crystal & case & method & remark & result \\
\hline
amorphous Al2O3 with 7.2 OH per nm² & Ta atom (bonded to 5 Cl, and to O of the surface) of intact adsorbed TaCl5, coverage 0.90 per nm² & HSE06 ΔSCF on r²SCAN+rVV10 geometries & not checked against measurements; one small patch, and a learned potential made the glass; the surface is metastable, as it has a lower form; a bond of the surface opens; less sure for a transition metal in a compound & Ta 4f7/2 core-level shift with respect to Ta bound to 5 Cl atoms in gaseous TaCl$_5$ -2.59 eV \\
bare θ-TaN(0001), ending in Ta & surface Ta atom (bonded to 6 N; 2.9 Å below the surface's top heavy atom; one of 12 alike) & RPBE ΔSCF on r²SCAN+rVV10 geometries & its lab check passed, but had no case like this & ΔBE(Ta 4f7/2) vs. the substrate peak -0.16 eV \\
α-cristobalite SiO2(101) with 4.9 single silanols per nm² & Ta atom (bonded to 5 O, and to O of the surface) of intact adsorbed Ta(OEt)5, coverage 0.61 per nm² & HSE06 ΔSCF on r²SCAN+rVV10 geometries & not checked against measurements; less sure for a transition metal in a compound & core-level Ta 4f7/2 binding-energy shift (relative to Ta bonded to 5 O in gaseous Ta(OEt)5) 0.28 eV \\
bare Mo(110) surface & Ta atom (bonded to 5 N, and to 4 Mo of the surface) of intact adsorbed Ta(NMe2)5, at a coverage of 0.89/nm² & PBEsol ΔSCF on r²SCAN+rVV10 geometries & not checked against measurements; partly dissociated, with a bond stretched by over 18%; at best metastable, as a reacted form is lower; less sure for a transition metal in a compound & core-level Ta 4f7/2 binding-energy shift (relative to Ta bonded to 5 N in gaseous Ta(NMe2)5, after adding the adsorbate-free surface's work function) -0.60 eV \\
bare Si(100), with buckled dimers (p(2×2)) & Ta atom (bonded to 5 Cl, and to Si of the surface) of intact adsorbed TaCl5, coverage 0.85 per nm² & r²SCAN ΔSCF on r²SCAN+rVV10 geometries & not checked against measurements; partly dissociated, with a bond stretched by over 18%; at best metastable, as a reacted form is lower; less sure, as electrons probably drifted into a level that the hole pulls down; less sure for a transition metal in a compound & Ta 4f7/2 core-level shift with respect to Ta bound to 5 Cl atoms in gaseous TaCl$_5$ -3.18 eV; screening contribution to the Ta 4f7/2 binding energy shift with respect to Ta bound to 5 Cl atoms in gaseous TaCl$_5$ -3.07 eV \\
bare Cu(111) surface & Ta atom (bonded to 5 Cl, and to 2 Cu of the surface) of intact adsorbed TaCl5, at a coverage of 1.14/nm² & r²SCAN ΔSCF on r²SCAN+rVV10 geometries & not checked against measurements; less sure for a transition metal in a compound & tantalum 4f7/2 core-electron binding energy shift (ΔCEBE) from Ta bonded to 5 Cl in gaseous TaCl$_5$, after addition of the work function of the surface without adsorbate -4.30 eV; Ta 4f7/2 binding-energy shift excluding final-state relaxation, with the pre-adsorption surface work function added (reference: Ta bonded to 5 Cl in gas-phase TaCl$_5$) -0.71 eV; relaxation contribution to the Ta 4f7/2 chemical shift relative to Ta bonded to 5 Cl in the free TaCl$_5$ molecule, after addition of the adsorbate-free substrate's work function -3.59 eV \\
clean (110) surface of RuAl & Ta atom (bonded to 5 F, and to 2 Ru and Al of the surface) of intact adsorbed TaF5, at a coverage of 1.00/nm² & PBEsol ΔSCF on r²SCAN+rVV10 geometries & not checked against measurements; less sure for a transition metal in a compound & tantalum 4f7/2 core-electron binding energy shift (ΔCEBE) from Ta bonded to 5 F in gaseous TaF$_5$, after addition of the work function of the surface without adsorbate -5.49 eV \\
Ru(0001)-p(2×2)-O (θ = 1/4, hcp sites) & Ta atom (bonded to 5 F, and to O of the surface) of intact adsorbed TaF5, at a coverage of 0.99/nm² & PBEsol ΔSCF on r²SCAN+rVV10 geometries & not checked against measurements; less sure for a transition metal in a compound & tantalum 4f7/2 core-electron binding energy shift (ΔCEBE) from Ta bonded to 5 F in gaseous TaF$_5$, after addition of the work function of the surface without adsorbate -4.00 eV \\